Relaxed structures from a DFT study of the aqueous equilibrium [Y(H2O)8]³⁺ + Br⁻ ⇌ [YBr(H2O)7]²⁺ + H2O

They can include metastable forms and fragments. Learned potentials proposed many of the starting structures.

A dissolved species (1 Br, 14 H, 7 O and 1 Y atoms, charge +2, singlet), relaxed in B3LYP-D4 in a continuum of water:
23
pbc="F F F"
Y -0.011 -0.058 -0.201
Br -0.58 -0.788 -2.968
O -0.499 1.643 1.446
O -2.393 0.216 -0.17
O -0.16 2.019 -1.401
O 2.082 1.011 0.313
O -0.958 -2.29 -0.035
O 1.819 -1.49 -0.814
O 0.432 -0.954 1.968
H -0.964 1.359 2.25
H -0.973 2.432 1.136
H -2.934 -0.253 -0.826
H -2.735 1.124 -0.147
H 0.525 2.689 -1.24
H -0.237 1.938 -2.366
H 2.793 0.957 -0.345
H 2.048 1.94 0.593
H -1.668 -2.404 0.619
H -1.312 -2.645 -0.868
H 2.344 -1.87 -0.091
H 1.665 -2.214 -1.443
H 0.676 -1.891 2.041
H 1.042 -0.472 2.549

A dissolved species (1 Br, 12 H, 6 O and 1 Y atoms, charge +2, singlet), relaxed in B3LYP-D4 in a continuum of water:
20
pbc="F F F"
Y 0.271 0.108 0.231
Br 2.246 0.872 2.141
O -1.055 0.558 2.12
O -1.394 -1.594 0.181
O 1.079 2.136 -0.663
O -1.562 1.128 -0.891
O 0.598 -0.661 -1.985
O 1.588 -1.843 0.472
H 0.91 2.402 -1.581
H -1.707 2.084 -0.799
H -2.014 0.695 2.066
H -1.586 -2.064 1.01
H 1.221 -2.716 0.257
H 0.306 -0.11 -2.729
H -2.435 0.713 -0.8
H 1.458 -1.032 -2.243
H 2.195 -1.969 1.218
H -1.303 -2.282 -0.499
H -0.743 1.04 2.902
H 1.927 2.531 -0.408

A dissolved species with 12 outer waters (1 Br, 38 H, 19 O and 1 Y atoms, charge +2, singlet), relaxed in B3LYP-D4 in a continuum of water:
59
pbc="F F F"
Y 0.011 -0.276 -0.384
Br -1.12 -1.171 -3.17
O -0.303 1.283 1.483
O -2.369 -0.092 0.017
O -0.338 1.677 -1.638
O 1.994 1.011 -0.296
O -0.89 -2.549 -0.023
O 1.733 -1.567 -1.402
O 1.084 -1.247 1.493
H -0.85 0.79 2.145
H -0.836 2.095 1.281
H -2.938 -0.805 -0.348
H -2.826 0.761 -0.199
H -0.024 2.558 -1.311
H -1.127 1.84 -2.199
H 2.802 0.93 -0.86
H 2.247 1.489 0.522
H -1.798 -2.693 -0.373
H -0.326 -3.232 -0.459
H 2.584 -1.583 -0.901
H 1.493 -2.509 -1.545
H 0.569 -1.759 2.151
H 1.929 -0.956 1.908
O 4.14 -1.492 -0.046
H 4.697 -2.278 0.061
H 4.009 -1.119 0.856
O -3.4 -2.361 -1.133
H -4.222 -2.874 -1.169
H -3.113 -2.215 -2.057
O 0.804 -4.176 -1.441
H 1.338 -4.87 -1.024
H 0.436 -4.578 -2.244
O -3.579 2.231 -0.701
H -4.543 2.288 -0.617
H -3.384 2.167 -1.665
O -1.791 3.494 0.924
H -2.52 3.146 0.355
H -2.214 3.962 1.659
O -0.872 -2.713 2.735
H -1.007 -2.896 1.777
H -0.873 -3.57 3.186
O -2.628 1.758 -3.214
H -2.4 0.828 -3.436
H -2.651 2.24 -4.055
O 2.205 2.064 2.243
H 2.301 2.999 2.473
H 1.237 1.885 2.161
O 0.38 4.086 -0.62
H -0.406 4.08 -0.026
H 0.233 4.824 -1.231
O -2.146 -0.224 2.843
H -2.455 -0.253 1.914
H -1.756 -1.113 2.981
O 3.493 -0.333 2.396
H 3.196 0.604 2.473
H 3.833 -0.587 3.266
O 4.315 0.7 -1.686
H 4.45 -0.153 -1.212
H 4.188 0.455 -2.616
